Simulation summary

monoclinic Ti-Ni-Cu compound Ti2Ni2Cu3 [#12]
functional: r²SCAN
states at the Fermi level: 0.44 per eV per atom

monoclinic CrAsP [#12]
functional: r²SCAN
net moment: 0.0 μB per atom

In8Sn [I4/mmm], 119Sn Mössbauer spectrum
functional: r²SCAN
isomer shift against CaSnO3 or SnO2 (Sn): 2.79 mm/s
quadrupole splitting (Sn): -0.51 mm/s
field gradient Vzz (Sn): 6.10 ×10²¹ V/m²
field gradient's asymmetry (Sn): 0.00

trigonal sodium scandium tetrafluoride (NaScF4) [#144]
functional: r²SCAN
mean electron mass: 12.00 electron masses